LDA run on TaVO5 (space group Pm) finished: crystallographic density D_x = 6.219 g/cm^3, mean nearest-neighbour distance = 1.819 Å, cell parameter a = 3.736 Å, b lattice parameter = 3.602 Å, unit-cell edge length c = 6.251 Å, β (conventional cell) = 98.11 deg
PBE run on EuPdPtAs2 (space group P4/nmm) finished: cell parameter a = 4.487 Å, unit-cell edge length c = 9.888 Å, crystallographic density D_x = 10.06 g/cm^3, mean nearest-neighbour distance = 2.674 Å
PBE+D3(BJ) run on WMo3S8 (space group Pmm2) finished: volume per atom = 17.3 Å3/atom
PBE run on In2PSb (space group R3m), +2.4% uniaxial strain along [1-100] finished: volume per atom = 31.7 Å3/atom